Calculated properties

ScMoFe4 [F-43m] | r2SCAN+rVV10 (remark: doubtful) | magnetic moment 1.39 μB per atom
MnRu2As [Fm-3m] | r2SCAN+rVV10 | magnetic moment 1.00 μB per atom
F6FeInSr [P3m1, trigonal], on the lattice of BaInFeF6 | r2SCAN | magnetic moment 0.56 μB per atom
FeMnRu4Ti2 [I4/mmm, tetragonal] | r2SCAN | magnetic moment 0.91 μB per atom
MnS4Ta [P2/m, monoclinic] | rVV10 | magnetic moment 0.36 μB per atom
AgEuFSe [P4/nmm, tetragonal], +2% uniaxial strain along [110] | r2SCAN | magnetic moment 1.75 μB per atom
Se2V [Pbca, orthorhombic], on the lattice of HfSe2 | r2SCAN | magnetic moment 0.34 μB per atom
eta-Mn3N2, +3% biaxial strain in the (001) plane | PBEsol+SOC | magnetic moment 0.00 μB per atom
Al6Ga2GdLa [Amm2, orthorhombic] | HSE06 | magnetic moment 0.72 μB per atom
GdSc4 [I4/mmm, tetragonal] | PBEsol+SOC (remark: not the ground state) | magnetic moment 1.40 μB per atom
Gd2In3La [P4/mmm, tetragonal] | r2SCAN | magnetic moment 2.53 μB per atom
Mn5SSe3Te [R3m] | PBEsol (remark: not the ground state) | magnetic moment 2.39 μB per atom
CuMnZn6 [P4/mmm, tetragonal], +2% biaxial strain in the (001) plane | PBEsol | magnetic moment 0.36 μB per atom
B2 FeV | r2SCAN+SOC (remark: doubtful) | magnetic moment 0.39 μB per atom; vs experiment: saturation moment per atom = 0.49 μB (CuZn type, 0 K, ordered state)
CrLuOY2 [P4/mmm, tetragonal], at 15 GPa | PBEsol+SOC | magnetic moment 0.60 μB per atom
BaCaFeO6Sr [F-43m, cubic] | PBEsol | magnetic moment 0.40 μB per atom